Li<sub>3</sub>PmBi<sub>2</sub>S<sub>6</sub> in C2/m
functional: DFT-HSE06
remark: 4f levels left out
theoretical VBM–CBM gap: 2.71 eV

LiSrSb in Pnma
functional: GW (G0W0 from r2SCAN)
theoretical VBM–CBM gap: 1.62 eV

C<sub>4</sub>H<sub>3</sub>N<sub>5</sub>O<sub>3</sub> in P2<sub>1</sub>/c
functional: DFT-HSE06
theoretical VBM–CBM gap: 2.40 eV

BaAuTe<sub>2</sub> in I-42d
functional: DFT-HSE06
theoretical VBM–CBM gap: 0.00 eV

BaSiAs3 in P1
functional: DFT-HSE06
theoretical VBM–CBM gap: 0.00 eV

Ba2MgMo4(P2O7)4 in P1
functional: DFT-HSE06
theoretical VBM–CBM gap: 2.77 eV

silver zinc tin sulfide (Ag<sub>2</sub>ZnSnS<sub>4</sub>) in I-4
functional: DFT-HSE06
theoretical VBM–CBM gap: 1.64 eV

Ac<sub>2</sub>O<sub>2</sub>(CN<sub>2</sub>) in P-3m1
functional: DFT-HSE06
theoretical VBM–CBM gap: 4.59 eV

Rb2KCrH6 in Fm-3m
functional: DFT-r2SCAN
theoretical VBM–CBM gap: 3.39 eV

CuCmOS in P4/nmm
functional: DFT-r2SCAN
theoretical VBM–CBM gap: 1.81 eV

K<sub>2</sub>CaYbP<sub>2</sub> in P-4m2
functional: DFT-HSE06
theoretical VBM–CBM gap: 1.57 eV

NiCo<sub>4</sub>VS<sub>8</sub> in R3m
functional: DFT-HSE06
theoretical VBM–CBM gap: 0.53 eV

CuCr<sub>2</sub>(P<sub>2</sub>O<sub>7</sub>)<sub>2</sub> in P2<sub>1</sub>/c
functional: DFT-HSE06
theoretical VBM–CBM gap: 3.75 eV

Sc<sub>5</sub>MgNi<sub>6</sub> in Immm
functional: DFT-r2SCAN
theoretical VBM–CBM gap: 0.00 eV

La4PdSe2S in P2/m
functional: r2SCAN+rVV10
theoretical VBM–CBM gap: 0.00 eV

NaGe<sub>2</sub>O<sub>2</sub>(AsO<sub>4</sub>) in C2/c
functional: DFT-HSE06
theoretical VBM–CBM gap: 4.63 eV

ScRh<sub>2</sub> in Fd-3m
functional: DFT-r2SCAN
theoretical VBM–CBM gap: 0.00 eV
measured: band gap = 0 eV (Laves, a metal, no gap)

Ta<sub>2</sub>AlB in P6<sub>3</sub>/mmc
functional: DFT-r2SCAN
theoretical VBM–CBM gap: 0.00 eV

shandite-type Co<sub>3</sub>InSnS<sub>2</sub>
functional: DFT-HSE06
theoretical VBM–CBM gap: 0.00 eV

NaPb<sub>2</sub>ScCl<sub>8</sub> in P2/m
functional: DFT-HSE06
theoretical VBM–CBM gap: 4.20 eV

NiSnSbO<sub>6</sub> in C2/c
functional: DFT-HSE06
theoretical VBM–CBM gap: 1.54 eV

Cs3ErY2S6 in C2/m
functional: DFT-HSE06
remark: 4f levels left out
theoretical VBM–CBM gap: 3.04 eV

BiCrNbO<sub>6</sub> in Cmm2
functional: DFT-HSE06
theoretical VBM–CBM gap: 0.94 eV

ordered TlBr<sub>0.25</sub>Cl<sub>0.75</sub> in Pmmm
functional: DFT-HSE06
theoretical VBM–CBM gap: 2.47 eV